Simulation summary

FeGa₃ (space group P4₂/mnm, #136), Pb_Ga (2-fold site), 4.17% Pb by SOGGA (remark: doubtful: the moment doesn't fit the electron count, so bands are partly filled on this k-mesh) => total spin moment m_s of the cell 0.832 μ_B, maximum local spin moment 0.146 μ_B
Y3GaN (space group Cmcm), neutral N vacancy, 30-atom cell by r2SCAN => DOS within ~0.4 eV of E_F 0.703 states/eV per atom
MnCoCuAl (space group F4̄3m, #216) by r2SCAN => net magnetization 1.24 Bohr magnetons per atom
CaSn₂S₅ (space group P1̄, #2) by HSE06 => ΔE_f -0.82 eV atom⁻¹
V₂NiAu (space group P4/mmm, #123), neutral vanadium-on-gold antisite, 32-atom cell, from the pure elements by HSE06 (remark: doubtful: it includes the strain energy of another functional's geometry) => E_form 0.31 eV
TiFe₂In (110) surface (space group P4/mmm, #123), 8.5 Å film by PBEsol+DMFT => theoretical band-gap energy 0.00 eV
MnCoO₄ (110) surface (space group Imma, #74), 4.0 Å film by PBEsol => net magnetization 0.33 Bohr magnetons per atom
ZrMoN (space group P4/nmm, #129) by PET-OMat-S (machine-learned potential) => V/N 13.6 Å³/atom
MgZrTiO₅ (space group Cmc2₁, #36), Sc_Ti, 1 in 6 by GW (G0W0 from HSE06) => theoretical widest band gap in the vicinity of the Fermi level 3.105 eV, theoretical gap between the highest occupied and lowest unoccupied levels 2.857 eV
BiGaO2S (space group P4mm), As substituting for S, 1 in 6 by PBEsol => total spin moment m_s of the cell 0.999 μ_B, maximum local spin moment 0.258 μ_B
Hf₂Al₂Si₂C₅ (space group R3m, #160) by r2SCAN => DOS within ~0.4 eV of E_F 0.137 states/eV per atom
Y₅Bi₄S (space group I4/m, #87) by HSEsol => theoretical band-gap energy 0.00 eV